Calculated properties

AuAg2 (C2/m)
functional: r²SCAN
shortest bond length from Ag to its first coordination sphere: 2.876 Å
largest Ag–ligand distance in the first coordination shell: 2.945 Å